First-principles data

formula & space group & case & method & remark & result \\
\hline
ordered Ge0.75Si0.25 & P-4m2, #115 & - & PET-MAD-S 1.6 (machine-learned potential) & without LO-TO splitting & ω_max(Γ) 389 1/cm \\
ScNb2VB4 & P1 & P1 order with 50% unlike pairs & SevenNet-0 (machine-learned potential) & - & energy relative to the Amm2 ordering -6.064 meV per atom \\
PbGe & P63mc, #186 & - & DFT-LDA & - & density of states within about 0.2 eV of the Fermi energy 0.172 states/eV per atom \\
Mg14AlSb & P-6m2, #187 & biaxial ε∥ = -1.2%, (10-10) plane & BLYP & - & density of states within about 0.4 eV of the Fermi energy 0.388 states/eV per atom; average in-plane stress (tensile positive) -0.654 GPa \\
AgAlS2 (silver aluminum sulfide) & P3m1, #156 & +1% uniaxial strain parallel to [1-100] & r2SCAN meta-GGA & - & energy difference ΔE with respect to the unstrained lattice 0.602 meV per atom; stress along the uniaxial loading direction (positive for tension) 1.048 GPa \\
HfTa3O8 & Pmmm, #47 & - & r2SCAN meta-GGA & - & cell volume per atom 12 A^3/atom \\
ordered Zr0.5Hf0.5O2 & P-4m2, #115 & at 6 GPa & DFT-LDA & doubtful & directional harmonic mean hole mass ⟨1/mh*⟩⁻¹ 1.666 m₀ \\
In4NPSb2 & R3m, #160 & at 1 GPa & r2SCAN meta-GGA & - & density of states within about 0.2 eV of the Fermi energy 0.126 states/eV per atom \\